DFT results

amorphous SiOₓ with x = 1.5 (modelled as Si44O66), reaction Si-O + HF → Si-F + H-O of one molecule with one Si-O bond, at one 1.63 Å bond picked as typical, with the attacked Si bonded to 3 O and 1 Si, and the leaving O to 2 Si at an angle of 137° to the bond | rev-vdW-DF2 on r2SCAN+rVV10 geometries (remark: the same calculation in r2SCAN+rVV10 missed its lab check on reaction energies; the glass is a bond-switching model) | energy of the product minus that of the free molecule plus the empty glass: 0.46 eV
GaP, Li_Ga defect, lowest formation energy configuration for each q | r²SCAN (remark: not checked against measurements) | lowest principal value of the defect elastic dipole, q = -1, Fermi energy at the valence-band maximum (expansion positive): -3.9 eV | middle eigenvalue of the elastic dipole tensor, charge state -1, EF at the valence band maximum (positive for lattice expansion): 2.4 eV | highest principal component of the elastic dipole tensor, P_max (charge state -1, Fermi level at the valence band maximum, positive for expansion of the host): 2.4 eV
Cr(CO)6 adsorbed on the clean NiAl(110) surface, coverage 1.08 per nm², reacted: split into CrC5O5 (on Al and Ni) and CO (on Ni), 1 Cr-C and 1 C-O bonds opened and 1 Cr-O bond formed | vdW-DF2 (remark: the same calculation in r2SCAN+rVV10 missed its lab check; other products may be lower) | reactive adsorption energy E_ads vs. gas-phase adsorbate (more negative = stronger binding): -0.41 eV
Mo(110) with 0.9 Cl/nm² on the terrace, etch step *MoCl + *Cl → MoCl2(g) (the Mo is an adatom, and takes Cl from the terrace), surface area of 1.12 nm² per cell | rev-vdW-DF2//r2SCAN+rVV10 (remark: not checked against measurements; the initial surface has a lower form) | ΔEr to the lowest-energy adsorbed product found: -0.19 eV
MeOH adsorbed on bare W(110), coverage 0.88 per nm², intact | rev-vdW-DF2 | shortest bond length between an O atom of the adsorbate and an W atom of the surface: 2.24 Å
wurtzite AlN with Ga on 50% of the cation sites, stress-free, one quasi-random Al24Ga24N48 cell | HSE06 on r2SCAN+rVV10 geometries (remark: this method missed its lab check) | computed band gap (counting any defect levels): 4.36 eV
(011)-oriented orthorhombic ZrSi2 surface (Cmcm), outer planes as cut: Zr/Si2/Zr/Si at depths of 0.0/0.5/1.0/1.2 Å, axes: 3.7 × 14.8 × 3.7 Å | rev-vdW-DF2 (remark: not checked against measurements) | vacuum work function: 4.03 eV [experiment: ZrSi2 (Cmcm): work function 3.95 eV]
Si(CH3)2(OC(CH3)(CHC(CH3)(O)))* → Si(CH3)(OC(CH3)(CHC(CH3)(O)))* + CH3* on the Ni(111) surface | harmonic transition-state theory on r2SCAN+rVV10//rev-vdW-DF2 (remark: the same calculation in rev-vdW-DF2 missed its lab check on barriers) | log10 of the forward rate coefficient in s⁻¹ at 200 °C: 9.0 | log10 of the forward rate coefficient in s⁻¹ at 300 °C: 9.6 | log10 of the forward rate coefficient in s⁻¹ at 400 °C: 10.0 | log10 of the reverse reaction rate per site in s⁻¹ at unit coverages and 300 °C: 7.5
amorphous SiO2 with 4.1×10¹⁴ OH/cm², trimethylindium adsorbed, surface cell area 1.45 nm², p = 10 Pa | transition-state theory on optB88-vdW//r2SCAN+rVV10 (remark: not checked against measurements; one patch of a glass that a learned potential made; the slab has a lower form) | log10 θ_mol,eq (fractional, non-reactive) at 250 °C: -6.9
low-density non-crystalline InGaZnO4 (mass density 4.75 g/cm³), In atom (bonded to 5 O; 3.58 Å from the defect) at an O vacancy (charge +2; the missing O was bonded to 1 In, 1 Ga and 1 Zn; nearest metals Zn at 2.3 Å, In at 3.3 Å, Ga at 3.3 Å and In at 3.6 Å) | r²SCAN (remark: such values missed their lab check, which had only other elements; a learned potential made the glass) | C_Q (e²qQ/h) of ¹¹⁵In: 127 MHz | asymmetry parameter of the nuclear quadrupole interaction: 0.70
dissociation of SiBr3I into SiBr3 and I in the gas phase | r2SCAN-D4//ωB97X-D3(BJ) (remark: not checked against measurements) | BDE at 0 K: 2.82 eV
reaction Me-amd* → CH3NC(CH3)NCH2* + H* on Ni/Si-terminated NiSi(111), Me-amd: N,N'-dimethylacetamidinate | harmonic transition-state theory on optB88-vdW//rev-vdW-DF2 (remark: the same calculation in rev-vdW-DF2 missed its lab check on barriers) | log10 of the forward rate coefficient in s⁻¹ at 200 °C: 0.1 | log10 of the forward rate coefficient in s⁻¹ at 300 °C: 2.3 | log10 of the forward rate coefficient in s⁻¹ at 400 °C: 3.9 | log10 of the reverse reaction rate per site in s⁻¹ at unit coverages and 300 °C: 0.6
otherwise clean Si(001)-2×1, reaction SiH2Cl* → SiH2* + Cl* (decomposition of an adsorbed fragment; the group's Cl moves to a surface Si atom that is three or more bonds from its site, and its Si atom bonds to a surface Si atom that is two bonds from its site) at the two atoms of one dimer (Si-SiH2Cl and Ge-Cl), 2.36 nm² cell | r2SCAN+rVV10 | zero-point vibrational energy correction to the barrier height: -0.01 eV
a-InGaZnO (In:Ga:Zn = 4:1:1), O atom (bonded to 4 In; 3.78 Å from the defect) at interstitial H (charge +1; as a hydroxyl; nearest metals In at 2.7 Å, In at 2.7 Å, In at 2.8 Å, In at 3.0 Å and In at 3.1 Å) | HSE06 on r2SCAN geometries (remark: such values missed their lab check; a learned potential made the glass; the structure isn't a minimum in HSE06; includes a lasting rearrangement of the glass) | nuclear quadrupole coupling constant C_Q of ¹⁷O: -1.34 MHz
a-InGaZnO (In:Ga:Zn = 2:2:1), metal with a share of the trapped electrons at interstitial H (charge -1; with two electrons trapped on metals) | r2SCAN ΔSCF (remark: not checked against measurements; a learned potential made the glass; without the cell's charged background, about 0.2 eV higher per unit of positive charge; some sites may ionize in a larger cell; some sites aren't minima in HSE06; some sites include a lasting rearrangement of the glass; most sites are probably less stable than at charge +1) | Ga 2p core-level shift (CLS) averaged over 10 Ga sites and referenced to the mean Ga binding energy in the defect-free film: -0.57 eV | minimum Ga 2p core-level binding-energy shift over 10 Ga sites (relative to the Ga mean in the defect-free film): -0.79 eV | highest Ga 2p core-level shift among 10 Ga sites, relative to the mean Ga 2p binding energy of the defect-free film: -0.41 eV | In 3d core-level shift (CLS) averaged over 39 In sites and referenced to the mean In binding energy in the defect-free film: -0.39 eV | minimum In 3d core-level binding-energy shift over 39 In sites (relative to the In mean in the defect-free film): -0.88 eV | highest In 3d core-level shift among 39 In sites, relative to the mean In 3d binding energy of the defect-free film: 0.04 eV
clean Co(0001) surface, surface Co atom (bonded to H and 9 Co; level with the adsorbate-free surface's top heavy atom; one of 2 alike) beside reacted SiH(NMe2)3 (split into C6H18N3Si (on Co) and H (on Co)), adsorption density 1.19 nm⁻² | r2SCAN+rVV10 (remark: other products may be lower) | interatomic distance between bonded Co and H atoms: 1.77 Å | minimum Co–Co bond length: 2.41 Å | longest Co-Co bond distance: 2.47 Å